Computed values

tetragonal LaSbAs2O8 in I-4 was studied in r²SCAN, where its E_f equals -1.92 eV per atom.

Within r²SCAN, rhombohedral Zn4Cd2S5Se in R3m is found to have an E_f of -0.89 eV per atom.

Ag2InGaGeO6 in C2 was studied in GGA-PBEsol, where its E_f equals -1.27 eV per atom.

monoclinic Cd2Be2Se3S in Cm was studied in r2SCAN+D3(BJ), where its E_f equals -0.82 eV per atom.